Within ωB97X-D3(BJ), the gas-phase abstraction Ti(N(CH3)2)2Cl2 + SiH3 → Ti(N(CH3)2)2Cl + SiH3Cl is found to have a q_Ti (Hirshfeld, product 1) of 0.46 e, a Si-Cl distance (new bond, second product) of 2.05 Å, a Mayer bond order of the new Si-Cl bond in the second product of 1.13 and a q_Hirshfeld(Si) in product 2 of 0.34 e.